Calculated properties

gas-phase silylation MoH2(EtCp)2 + SiH4 → MoH(EtCp)2(SiH3) + H2; transition-state theory with Eckart tunneling on PBE0-D3(BJ)//ωB97X-D3(BJ) (remark: not checked against measurements); log10 of the rate constant in cm³ molecule⁻¹ s⁻¹ (100 °C, high-pressure limit) -38.7; log10 of the rate constant in cm³ molecule⁻¹ s⁻¹ (200 °C, high-pressure limit) -33.6; log10 of the rate constant in cm³ molecule⁻¹ s⁻¹ (300 °C, high-pressure limit) -30.1; log10 of the rate constant in cm³ molecule⁻¹ s⁻¹ (400 °C, high-pressure limit) -27.7
reaction of Ru(cymene)(tmm) with CH3 in the gas phase to form Ru(cyclo[C(CH(CH3)2)CHCHC(CH2)CHCH])(tmm) + CH4, cymene: p-cymene, tmm: trimethylenemethane; transition-state theory with Eckart tunneling on ωB97M-V//ωB97X-D3(BJ) (remark: not checked against measurements); log10 of the rate constant in cm³ molecule⁻¹ s⁻¹ (100 °C, high-pressure limit) -19.6; log10 of the rate constant in cm³ molecule⁻¹ s⁻¹ (200 °C, high-pressure limit) -18.5; log10 of the rate constant in cm³ molecule⁻¹ s⁻¹ (300 °C, high-pressure limit) -17.7; log10 of the rate constant in cm³ molecule⁻¹ s⁻¹ (400 °C, high-pressure limit) -17.1
Mo(CO)5 + H2S → MoH(SH)(CO)5 (gas phase, oxidative addition); transition-state theory with Eckart tunneling on PW6B95-D3(BJ)//ωB97X-D3(BJ) (remark: the same calculation in ωB97M-V missed its lab check on rates; overstated, as the saddle lies below the reactants; may be far slower at low pressure); log10 of the rate constant in cm³ molecule⁻¹ s⁻¹ (100 °C, high-pressure limit) -14.1; log10 of the rate constant in cm³ molecule⁻¹ s⁻¹ (200 °C, high-pressure limit) -13.9; log10 of the rate constant in cm³ molecule⁻¹ s⁻¹ (300 °C, high-pressure limit) -13.6; log10 of the rate constant in cm³ molecule⁻¹ s⁻¹ (400 °C, high-pressure limit) -13.5
gas-phase reaction of Ir(hfac)(CO)2 with CH3OH to give IrH(CH3O)(hfac)(CO)2, hfac: hexafluoroacetylacetonate; transition-state theory with Eckart tunneling on PW6B95-D3(BJ)//ωB97X-D3(BJ) (remark: the same calculation in ωB97M-V missed its lab check on rates; may be far slower at low pressure); log10 of the rate constant in cm³ molecule⁻¹ s⁻¹ (100 °C, high-pressure limit) -36.7; log10 of the rate constant in cm³ molecule⁻¹ s⁻¹ (200 °C, high-pressure limit) -32.1; log10 of the rate constant in cm³ molecule⁻¹ s⁻¹ (300 °C, high-pressure limit) -29.0; log10 of the rate constant in cm³ molecule⁻¹ s⁻¹ (400 °C, high-pressure limit) -26.8
the gas-phase protolysis Ru(dmpd)2 + CH3OH → Ru(CH3O)(dmpd) + Hdmpd, Hdmpd: 2,4-dimethyl-1,3-pentadiene, dmpd: 2,4-dimethylpentadienyl; transition-state theory with Eckart tunneling on r2SCAN-D4//ωB97X-D3(BJ) (remark: the same calculation in ωB97M-V missed its lab check on rates); log10 of the rate constant in cm³ molecule⁻¹ s⁻¹ (100 °C, high-pressure limit) -23.0; log10 of the rate constant in cm³ molecule⁻¹ s⁻¹ (200 °C, high-pressure limit) -19.5; log10 of the rate constant in cm³ molecule⁻¹ s⁻¹ (300 °C, high-pressure limit) -18.2; log10 of the rate constant in cm³ molecule⁻¹ s⁻¹ (400 °C, high-pressure limit) -17.6
reaction NbBr5(g) + Si2Cl6(g) → Nb(SiCl3)Br4(g) + SiBrCl3(g); transition-state theory with Eckart tunneling on PW6B95-D3(BJ)//ωB97X-D3(BJ) (remark: not checked against measurements); log10 of the rate constant in cm³ molecule⁻¹ s⁻¹ (100 °C, high-pressure limit) -37.8; log10 of the rate constant in cm³ molecule⁻¹ s⁻¹ (200 °C, high-pressure limit) -33.2; log10 of the rate constant in cm³ molecule⁻¹ s⁻¹ (300 °C, high-pressure limit) -30.2; log10 of the rate constant in cm³ molecule⁻¹ s⁻¹ (400 °C, high-pressure limit) -28.1
gas-phase formation of SiF2I2 and H2 from SiHFI2 and HF by protonolysis; transition-state theory with Eckart tunneling on r2SCAN-D4//ωB97X-D3(BJ) (remark: the same calculation in ωB97M-V missed its lab check on rates); log10 of the rate constant in cm³ molecule⁻¹ s⁻¹ (100 °C, high-pressure limit) -29.3; log10 of the rate constant in cm³ molecule⁻¹ s⁻¹ (200 °C, high-pressure limit) -26.0; log10 of the rate constant in cm³ molecule⁻¹ s⁻¹ (300 °C, high-pressure limit) -23.8; log10 of the rate constant in cm³ molecule⁻¹ s⁻¹ (400 °C, high-pressure limit) -22.2
Ti(CH2)Cl3 + NH3 abstraction channel of the gas-phase Ti(CH3)Cl3 + NH2 reaction; transition-state theory with Eckart tunneling on PW6B95-D3(BJ)//ωB97X-D3(BJ) (remark: not checked against measurements); log10 of the rate constant in cm³ molecule⁻¹ s⁻¹ (100 °C, high-pressure limit) -14.8; log10 of the rate constant in cm³ molecule⁻¹ s⁻¹ (200 °C, high-pressure limit) -14.5; log10 of the rate constant in cm³ molecule⁻¹ s⁻¹ (300 °C, high-pressure limit) -14.2; log10 of the rate constant in cm³ molecule⁻¹ s⁻¹ (400 °C, high-pressure limit) -14.0
the gas-phase abstraction TiCpCl3 + GeH3 → TiCpCl2 + GeH3Cl; transition-state theory with Eckart tunneling on r2SCAN-D4//ωB97X-D3(BJ) (remark: not checked against measurements); log10 of the rate constant in cm³ molecule⁻¹ s⁻¹ (100 °C, high-pressure limit) -13.4; log10 of the rate constant in cm³ molecule⁻¹ s⁻¹ (200 °C, high-pressure limit) -13.6; log10 of the rate constant in cm³ molecule⁻¹ s⁻¹ (300 °C, high-pressure limit) -13.7; log10 of the rate constant in cm³ molecule⁻¹ s⁻¹ (400 °C, high-pressure limit) -13.7
ligand-exchange pathway from InCl3 + BBr3 to InBrCl2 + BBr2Cl in the gas phase; transition-state theory with Eckart tunneling on CCSD(T)//ωB97X-D3(BJ) (remark: not checked against measurements; overstated, as the saddle lies below the reactants; its basis overbinds saddles with such heavy atoms, so the barrier is probably too low); log10 of the rate constant in cm³ molecule⁻¹ s⁻¹ (100 °C, high-pressure limit) -11.5; log10 of the rate constant in cm³ molecule⁻¹ s⁻¹ (200 °C, high-pressure limit) -12.2; log10 of the rate constant in cm³ molecule⁻¹ s⁻¹ (300 °C, high-pressure limit) -12.7; log10 of the rate constant in cm³ molecule⁻¹ s⁻¹ (400 °C, high-pressure limit) -13.0
gas-phase formation of RuOBrF3 and HF from RuOF4 and HBr by protonolysis; transition-state theory with Eckart tunneling on CCSD(T)//ωB97X-D3(BJ) (remark: the same calculation in ωB97M-V missed its lab check on rates; part of the path wasn't followed, so the barrier may be higher; its basis overbinds saddles with such heavy atoms, so the barrier is probably too low); log10 of the rate constant in cm³ molecule⁻¹ s⁻¹ (100 °C, high-pressure limit) -18.0; log10 of the rate constant in cm³ molecule⁻¹ s⁻¹ (200 °C, high-pressure limit) -16.9; log10 of the rate constant in cm³ molecule⁻¹ s⁻¹ (300 °C, high-pressure limit) -16.2; log10 of the rate constant in cm³ molecule⁻¹ s⁻¹ (400 °C, high-pressure limit) -15.6
ligand-exchange pathway from SiH2Br2 + AlH3 to SiH3Br + AlH2Br in the gas phase; transition-state theory with Eckart tunneling on PW6B95-D3(BJ)//ωB97X-D3(BJ) (remark: not checked against measurements; overstated, as the saddle lies below the reactants); log10 of the rate constant in cm³ molecule⁻¹ s⁻¹ (100 °C, high-pressure limit) -12.3; log10 of the rate constant in cm³ molecule⁻¹ s⁻¹ (200 °C, high-pressure limit) -12.5; log10 of the rate constant in cm³ molecule⁻¹ s⁻¹ (300 °C, high-pressure limit) -12.6; log10 of the rate constant in cm³ molecule⁻¹ s⁻¹ (400 °C, high-pressure limit) -12.7
the gas-phase abstraction Si(CH3)3(N(CH3)2) + NH2 → Si(CH2)(CH3)2(N(CH3)2) + NH3; transition-state theory with Eckart tunneling on ωB97M-V//ωB97X-D3(BJ); log10 of the rate constant in cm³ molecule⁻¹ s⁻¹ (100 °C, high-pressure limit) -17.3; log10 of the rate constant in cm³ molecule⁻¹ s⁻¹ (200 °C, high-pressure limit) -16.7; log10 of the rate constant in cm³ molecule⁻¹ s⁻¹ (300 °C, high-pressure limit) -16.2; log10 of the rate constant in cm³ molecule⁻¹ s⁻¹ (400 °C, high-pressure limit) -15.8
gas-phase protolysis MnCp2 + HI → MnCpI + CpH; transition-state theory with Eckart tunneling on r2SCAN-D4//ωB97X-D3(BJ) (remark: the same calculation in ωB97M-V missed its lab check on rates; a ground state's spin is unsure); log10 of the rate constant in cm³ molecule⁻¹ s⁻¹ (100 °C, high-pressure limit) -13.8; log10 of the rate constant in cm³ molecule⁻¹ s⁻¹ (200 °C, high-pressure limit) -13.6; log10 of the rate constant in cm³ molecule⁻¹ s⁻¹ (300 °C, high-pressure limit) -13.5; log10 of the rate constant in cm³ molecule⁻¹ s⁻¹ (400 °C, high-pressure limit) -13.4
ligand-exchange pathway from In(C2H5)2F + Zn(C2H5)2 to In(C2H5)3 + Zn(C2H5)F in the gas phase; transition-state theory with Eckart tunneling on PW6B95-D3(BJ)//ωB97X-D3(BJ) (remark: not checked against measurements; part of the path wasn't followed, so the barrier may be higher; overstated, as the saddle lies below the reactants); log10 of the rate constant in cm³ molecule⁻¹ s⁻¹ (100 °C, high-pressure limit) -11.6; log10 of the rate constant in cm³ molecule⁻¹ s⁻¹ (200 °C, high-pressure limit) -11.4; log10 of the rate constant in cm³ molecule⁻¹ s⁻¹ (300 °C, high-pressure limit) -11.7; log10 of the rate constant in cm³ molecule⁻¹ s⁻¹ (400 °C, high-pressure limit) -12.2
the gas-phase protolysis InCp + HI → InI + CpH; transition-state theory with Eckart tunneling on r2SCAN-D4//ωB97X-D3(BJ) (remark: the same calculation in ωB97M-V missed its lab check on rates); log10 of the rate constant in cm³ molecule⁻¹ s⁻¹ (100 °C, high-pressure limit) -15.4; log10 of the rate constant in cm³ molecule⁻¹ s⁻¹ (200 °C, high-pressure limit) -14.9; log10 of the rate constant in cm³ molecule⁻¹ s⁻¹ (300 °C, high-pressure limit) -14.5; log10 of the rate constant in cm³ molecule⁻¹ s⁻¹ (400 °C, high-pressure limit) -14.2